Simulation summary

clean Si(111)-2×2 with adatoms, band of the Si-Cl stretch of Cl bonded to Si (2 modes per cell) at the reacting site after the step SiH2Cl2(g) → SiH2Cl* + Cl* (at an adatom and the nearest rest atom (bare Si and bare Si)), simulation cell of 1.5 nm² by DFT-PBEsol (remark: not checked against measurements; the product may have lower forms) -> infrared intensity (per cell, field normal to the surface) 69 km/mol